Calculated properties

- Ta4BTe8 (Pbam), interstitial O: r2SCAN+rVV10 change in cell volume induced by one extra oxygen atom 27.0 Å³, change in total magnetic moment of the cell on adding one O atom 0.00 μB
- In$_6$S$_7$ (indium sulfide) (#11): DD-RSH-CAM with spin-orbit coupling calculated minimum direct energy gap less the fundamental gap with the dielectric-dependent range-separated hybrid DD-RSH-CAM 0.00 eV
- B3 Ba5 F1 O9 (#62): DFT (r2SCAN) shear modulus of elasticity 24 GPa, Young's modulus of elasticity 63 GPa
- (11-22)-oriented Ge3 N1 Y5 surface (#193): r2SCAN+rVV10 specific surface energy 1.35 J m⁻²